Computed values

Ni8GeSi7 (Pm) by GFN1-xTB (tight binding) (remark: doubtful: it relaxed to a cell whose proportions differ from the given one's by over 8%) -> volume 13.9 Å³/atom
AlIn6Sb7 (No. 146), biaxial ε∥ = -1.2%, (0001) plane by PET-OMat-S (machine-learned potential) -> volume 34.9 Å³/atom